DFT results

compound	symmetry	case	expt.	method	calculated band gap [eV]
Y₃Zn₂Si₄	No. 12	(110)-oriented surface, 11.3 Å thick film	-	r2SCAN	0.00
Ga₅As₃Se₃	No. 25	-	Ga2.5As1.5Se1.5 (alloy, sphalerite, F-43m): band gap = 1.6 eV (conductivity and Hall vs temperature)	HISS	1.91